When amorphous Si0.9Ta0.1O1.49N0.37 on GaN is calculated with r2SCAN with hybrid band edges (remark: a learned potential made the glass), the hole tunneling barrier is 0.557 eV.